Simulation summary

With PBE, we obtain for an isolated sheet of SnSSe (+0.75% uniaxial strain in its plane, at right angles to a shortest lattice vector) a transverse strain in the plane of -0.178 %.
With PBE, we obtain for an isolated sheet of SnTiSSe$_{3}$ (-1% uniaxial strain along a shortest lattice vector) a transverse strain in the plane of 0.242 %.
Calculations on an isolated sheet of SnTiS$_{4}$ (-1.5% uniaxial strain along a shortest lattice vector) with PBE yield a transverse strain in the plane of 0.409 %.
Calculations on an isolated sheet of ordered W$_{0.5}$Mo$_{0.5}$O$_{3}$ (+1.5% uniaxial strain along a shortest lattice vector) with PBE yield a transverse strain in the plane of -0.360 %.
Calculations on an isolated sheet of ordered NbSe$_{0.5}$Te$_{1.5}$ (+1.6% uniaxial strain along a shortest lattice vector) with PBEsol yield a transverse strain in the plane of -0.413 %.
With LDA, we obtain for an isolated sheet of NbBiSe$_{4}$ (+1.5% uniaxial strain in its plane, at right angles to a shortest lattice vector) a transverse strain in the plane of -2.116 %.
With PBEsol, we obtain for an isolated sheet of W$_{3}$MoSe$_{6}$Te$_{2}$ (+1% uniaxial strain in its plane, at right angles to a shortest lattice vector) a transverse strain in the plane of -0.170 %.
Calculations on a sheet of SnZnSSe (-2% uniaxial strain in its plane, at right angles to a shortest lattice vector) with PBEsol yield a transverse strain in the plane of 0.568 %.
Calculations on a sheet of ZrMoSe4 (+2% uniaxial strain in its plane, at right angles to a shortest lattice vector) with PBEsol yield a transverse strain in the plane of -0.437 %.
Calculations on an isolated sheet of arsenic tritelluride (As$_{2}$Te$_{3}$) (+1.5% uniaxial strain along a shortest lattice vector) with PBEsol yield a transverse strain in the plane of -0.693 %.
With PBE, we obtain for an isolated sheet of ZrHfSe$_{2}$Te$_{2}$ (-1% uniaxial strain along a shortest lattice vector) a transverse strain in the plane of 0.206 %.
With LDA, we obtain for a sheet of Hf4ZrS10 (+2% uniaxial strain in its plane, at right angles to a shortest lattice vector) a transverse strain in the plane of -0.329 %.